First-principles data

Task: estimate the RPBE on r2SCAN+rVV10 geometries result for tetragonal P4mm BaTiO3 (001) grown on a SrO-terminated SrRuO3(001) bottom electrode and capped with an Ag(001) top electrode, in short circuit (17 cation planes thick, ending in TiO2, cubic perovskite SrRuO3 and fcc Ag strained to fit the film, abrupt single-domain model, polarized away from the top interface) (remark: not checked against measurements; sensitive to spin; carriers spilled into the film in r2SCAN+rVV10, so barriers and fields reflect a pinned band edge, not the interface).
Answer: out-of-plane electric field in the film (negative if it opposes the polarization) 0.3 MV/cm